Computed values

We ran r²SCAN on Ti2VZnN (P4/mmm) and found that its plasma frequency is 1.14 eV, its Fermi velocity vF (rms) is 1.64 ×10⁵ m/s, its product of resistivity and mean free path is 65.7 ×10⁻¹⁶ Ω m², its ħω_p,min is 1.11 eV, its largest principal value of ωp is 1.21 eV and its ρλ product along the best axis is 56.7 ×10⁻¹⁶ Ω m².